Q: What does r2SCAN give for an O atom (bonded to 1 In, 1 Ga and 1 Zn at 1.96 to 2.03 Å) in low-density a-InGaZnO₄ (ρ = 5.24 g/cm³) (non-defective cell, melt-quench realization 2) (remark: such values missed their lab check; a learned potential made the glass)?
A: The ¹⁷O QCC (C_Q) is -3.78 MHz and the η (EFG) is 0.47.